HSE06 ΔSCF gives an O atom (bonded to 1 H at 0.99 Å and 2 Si at 1.74 to 1.88 Å; bonded to the added H; 1.1 Å into the amorphous SiO2 from the interface) at interstitial H (charge +1; 1.3 Å into the amorphous SiO2 from the interface) in a stack of SiO2 on (110)-oriented Si0.75Ge0.25 strained to match the silicon lattice (remark: atoms' shifts narrowly missed their lab check; one small model of the interface) an O 1s binding energy shift with respect to the same atom without the defect of 3.15 eV.

PBEsol gives the clean RuAl(110) surface with an adsorbed Ir_2 cluster (lowest-energy 3D or upright configuration) a min. d(Ir–Ir), intracluster of 2.21 Å, a min. distance to a surface ruthenium atom of 2.39 Å, a net Bader charge of the cluster of -0.88 e, a cluster net spin magnetic moment from Hirshfeld analysis of 0.8 Bohr magnetons and an E_adh, frozen free-cluster reference (positive = bound) of 5.74 eV.

transition-state theory with Eckart tunneling on ωB97M-V//ωB97X-D3(BJ) gives the gas-phase silylation Pt(CH3)2(cod) + SiH4 → Pt(SiH3)(CH3)(cod) + CH4 (cod: 1,5-cyclooctadiene) (remark: not checked against measurements) a log10 of the ratio of reaction rate to collision rate at 100 °C in the high-pressure limit of -14.6, a log10 of the ratio of reaction rate to collision rate at 200 °C in the high-pressure limit of -12.6, a log10 of the ratio of reaction rate to collision rate at 300 °C in the high-pressure limit of -11.2 and a log10 of the ratio of reaction rate to collision rate at 400 °C in the high-pressure limit of -10.2.

DD-PBE0 gives (O2)_i in amorphous In–Ga–Zn–O (In:Ga:Zn = 1:3:6) (next to a void, where at charge 0 it settles as triplet-state O2, both O atoms lacking metal bonds, Fermi level at the bottom of the conduction band, O2 gas as the reference state) (remark: a learned potential made the glass; not checked against measurements, and a related check on crystals missed; without dispersion; one site in one model; includes a lasting rearrangement of the glass) a defect formation energy, q = -1 of -0.35 eV and a defect formation energy, q = -2 of -1.53 eV.